| formula | space group | case | functional | remark | calculated band-gap energy [eV] |
|---|---|---|---|---|---|
| CuAsF5 | No. 15 | 2D sheet, 1-layer-thick film | HSE06+D3 | not the ground state | 3.8 |